Computed values

With HISS, we obtain for O vacancy near the amorphous SiO2/amorphous InGaZnO4 interface (model 2) (5.2 Å deep in the a-InGaZnO4 layer measured from interface 1, bonded to 1 Ga, 1 In and 2 Zn) (remark: one site in one model; shallow levels aren't counted; a nearby site is lower; a lower state of another sort isn't counted; a lower structure may be missing) an energetically favored charge state with the Fermi level at the top of the valence band of amorphous InGaZnO4 of 2 e and a thermodynamically stable charge state for E_F at the a-InGaZnO4 CBM of 0.00 e.